First-principles data

| crystal | system | theory | remark | ⁷¹Ga quadrupolar coupling constant C_Q [MHz] |
|---|---|---|---|---|
| a-Ga₂O₃ | Ga atom (bonded to 4 O; 3.65 Å from the defect) at interstitial H (charge -1; as a hydroxyl; nearest metals Ga at 2.5 Å, Ga at 2.6 Å, Ga at 2.9 Å, Ga at 3.2 Å and Ga at 3.2 Å) | HSE06 on r²SCAN geometries | such values missed their lab check; a learned potential made the glass; it may ionize in a larger cell; metals trap two of the electrons | 18.3 |
| amorphous oxide of In and Ga in the atomic ratio 3:1 | Ga atom (bonded to 4 O; 3.90 Å from the defect) at an O vacancy with one H 3.6 Å away (charge -1; as H on metal; the missing O was bonded to 3 In and 1 Ga; the metals nearest to the vacant site are Ga at 1.3 Å, In at 1.7 Å, In at 2.6 Å, In at 2.6 Å and In at 3.7 Å) | LAK on r²SCAN geometries | such values missed their lab check; a learned potential made the glass; metals trap two of the electrons, and in HSE06 such forms are almost never as stable as charge +1 | -14.5 |